When Sn2S3Se [P-1] (+1.6% biaxial strain in the (100) plane) is calculated with PBE0, the theoretical direct gap Eg,dir is 2.289 eV.
When Pb2Ge3Si3 [Pm] is calculated with HSE12s+SOC, the mean density of states in a window of roughly ±0.4 eV centred on EF is 0.052 states/eV per atom.